r2SCAN+rVV10 run on HfZrPtTe4S2 [Cm] (remark: doubtful: the cell and its end members may not have kept one structure) finished: energy of mixing from HfZrPtS6 and HfZrPtTe6 in the Cm structure = 116.4 meV/atom